DFT results

r²SCAN run on AlGa₂Ti (space group I4̄m2) finished: mean net atomic charge of Ti from Bader analysis = 1.13 e, mean net atomic charge of Ga from Bader analysis = -0.89 e, mean net atomic charge of Al from Bader analysis = 0.66 e
r²SCAN run on Ti4WIr (space group P-3m1) finished: mean net atomic charge of Ti from Bader analysis = 1.08 e, mean net atomic charge of W from Bader analysis = -1.56 e, mean net atomic charge of Ir from Bader analysis = -2.74 e